Within DFT (r2SCAN), a (100) slab of Fe2Pt3 in Fdd2, orthorhombic (remark: on (100), S next to Fe and Pt, H to Pt) is found to have an EFS(H2S dissociation, adjacent fragments, r²SCAN) of -2.17 eV.

Within DFT (r2SCAN), a (112) slab of NbPd6Zn in P4/mmm, tetragonal (remark: on (112), next to Nb and Pd) is found to have an EFS(H2S dissociation, adjacent fragments, r²SCAN) of -2.33 eV.

Within DFT (r2SCAN), the (101) surface of SmPdAl in Pnma (remark: on (101), S next to Sm, H to Pd and Sm) is found to have an EFS(H2S dissociation, adjacent fragments, r²SCAN) of -2.41 eV.

Within DFT (r2SCAN), a (104) slab of Sc4Ni3Ru in P4/mmm, tetragonal (remark: on (104), S next to Ru and Sc, H to Ni and Sc) is found to have an EFS(H2S dissociation, adjacent fragments, r²SCAN) of -3.09 eV.

A (112) slab of Hf3Ni7Si4 in C2/m, monoclinic was studied in DFT (r2SCAN) (remark: on (112), next to Hf and Ni), where its EFS(H2S dissociation, adjacent fragments, r²SCAN) equals -2.53 eV.